Simulation summary

r2SCANh predicts that Lu$_6$MnIn$_5$O$_{18}$ in Cm has a formation energy per atom of -2.87 eV/atom.

DFT (r2SCAN) gives Ti$_5$In$_2$C$_3$ in R-3m a density ρ of 5.98 g/cm^3, a signed distance to the hull of all other phases (positive above) of 1 meV atom⁻¹, an atomization energy per atom of 5.96 eV/atom and a total DOS at the Fermi energy of 0.28 per eV per atom.

optB86b-vdW predicts that Ge$_3$As$_2$Se$_6$ in R-3m has a density ρ of 5.62 g/cm^3 and a signed distance to the hull of all other phases (positive above) of 9 meV atom⁻¹.

r2SCAN+rVV10 predicts that KBaVO$_4$ in Pnma has a density ρ of 4.16 g/cm^3, a signed distance to the hull of all other phases (positive above) of -23 meV atom⁻¹ and an atomization energy per atom of 5.70 eV/atom.

DFT (r2SCAN) gives ZrTi2Co3 in P4/mmm a density ρ of 7.02 g/cm^3, a signed distance to the hull of all other phases (positive above) of 24 meV atom⁻¹, an atomization energy per atom of 5.23 eV/atom and a total DOS at the Fermi energy of 0.54 per eV per atom.

DFT (r2SCAN) gives a (10-11) slab of Cs$_2$SnSb$_2$S$_6$ in P-3 a surface energy per unit area of 0.22 J/m².

hybrid DFT (HSE06) gives Na$_{15}$CuPt$_8$H$_{16}$F$_{64}$ in C2 a calculated band gap in the presence of spin-orbit coupling of 1.86 eV.

vdW-DF-cx predicts that Tl2ZrO3 in P21/m has a net spin moment of 0.00 μB per atom.

hybrid DFT (HSE06) gives La2Pd2O7 in Fd-3m a calculated smallest direct band-gap energy E$_g$,dir of 2.56 eV.

DFT (r2SCAN) gives YNi7O12 in Im-3 a density ρ of 6.29 g/cm^3, an atomization energy per atom of 4.93 eV/atom and a total DOS at the Fermi energy of 0.16 per eV per atom.

DFT (r2SCAN) predicts that a (010) slab of orthorhombic strontium orthosilicate has a surface energy per unit area of 0.93 J/m².

DFT (r2SCAN) gives tetragonal TiIr a bulk modulus K of 245 GPa.